crystal, symmetry, system, method, remark, result, experiment
SiCF8(110), "P-43m, no. 215", -, r2SCAN+rVV10, -, surface energy 0.07 J m-2, -
Co4YLu(331), "F-43m, no. 216", -, DFT (r2SCAN), -, surface energy 1.68 J m-2, -
Au3GdO6, "P31m, no. 157", -, hybrid DFT (HSE06), the magnetic order is undecided, maximum local magnetic moment 6.92 μ_B; μ_0M_s 0.61 T; FM stabilisation energy against the most favourable competing order 0.0 meV per magnetic atom, -
B3 AlP, -, -, DFT (r2SCAN), -, mass density 2.35 g/cm3; decomposition energy ΔEd (compound minus competing phases) -598 meV/atom, "density = 2.4 g/cm³ (cubic, 300 K)"
RbPrZnS3, Pnma, -, hybrid DFT (HSE06), 4f levels left out, calculated band-gap energy 2.21 eV, -
SnTiHfPbO6, "R3m, no. 160", -, hybrid DFT (HSE06), -, calculated band-gap energy 3.15 eV, -
CdTe2, "Pa-3, no. 205", "temperature: 600, bands: hse06, carriers: electrons, doping: 19", phonons at Γ and the response to a field (r2SCAN+rVV10), -, εs (AMSET input) 21.0; polar phonon effective energy ħω_eff 14 meV, -
RhNi6Li2H9, "Immm, no. 71", -, DFT (r2SCAN), -, atomic volume 6.5 Å3/atom, -
HgKCsBr4, "Pnma, no. 62", -, "a learned potential, harmonic, on a structure that the potential relaxed and DFT didn't", -, "lowest Γ-point optical phonon frequency from a machine-learned potential (negative if imaginary) -31 cm⁻¹; highest Γ-point phonon frequency without LO-TO splitting (machine-learning potential) 192 cm⁻¹; lowest vibrational wavenumber among modes that double the unit cell (machine-learned force field, negative when imaginary) -29 cm⁻¹; MLIP minimum phonon frequency ω_min (negative if imaginary, otherwise 0) -31 cm⁻¹; phonon ω_max (MLIP) 201 cm⁻¹", -
ordered In0.25Al0.75As, "P-43m, no. 215", temperature: 300, r2SCAN+rVV10, -, c-axis lattice thermal conductivity at 300 K from the Boltzmann transport equation with r2SCAN 30.44 W/m-K, -
ReNiO4, "P2/c, no. 13", -, DFT (r2SCAN), -, maximum local magnetic moment 1.50 μ_B; μ_0M_s 0.19 T; unsigned degree of spin polarisation at EF 100 %; FM stabilisation energy against the most favourable competing order 48 meV per magnetic atom, -
LiSi3As3, "Pbam, no. 55", -, r2SCAN+rVV10, -, atomic volume 22.6 Å3/atom, -
CHB, P4/nmm, -, r2SCAN+rVV10, -, rigidity modulus 57 GPa; Young's modulus 136 GPa, -
Al6O3(PO4)4, C2, -, hybrid DFT (HSE06), with a line 91% as strong at 443 cm⁻¹, position of the strongest Raman peak above 50 cm⁻¹ (HSE06) 153 cm⁻¹, -
GaAlH4SeSBrCl5, P1, -, DFT (r2SCAN), -, electronic dielectric permittivity εel (r2SCAN meta-GGA) 2.93, -
InAsS, "P2_1/m, no. 11", -, r2SCAN+rVV10, -, calculated band-gap energy 0.00 eV, -